DFT results

CH3C(O)CHCHCHCHCH* → CH2C(O)CHCHCHCHCH* + H* on Mo(110); harmonic transition-state theory on r²SCAN+rVV10//rev-vdW-DF2 (remark: the same calculation in rev-vdW-DF2 missed its lab check on barriers); log10(k_f/s⁻¹) at 200 °C 5.8; log10(k_f/s⁻¹) at 300 °C 7.0; log10(k_f/s⁻¹) at 400 °C 7.9; log10(k_rev/s⁻¹) at 300 °C, per site at unit coverages 0.6
reaction Ru(acac)(CO)* → Ru(acac)* + CO* on Ru(10-15), acac: acetylacetonate; harmonic transition-state theory on optB88-vdW//rev-vdW-DF2 (remark: the same calculation in rev-vdW-DF2 missed its lab check on barriers); log10(k_f/s⁻¹) at 200 °C 11.5; log10(k_f/s⁻¹) at 300 °C 11.7; log10(k_f/s⁻¹) at 400 °C 11.9; log10(k_rev/s⁻¹) at 300 °C, per site at unit coverages 11.9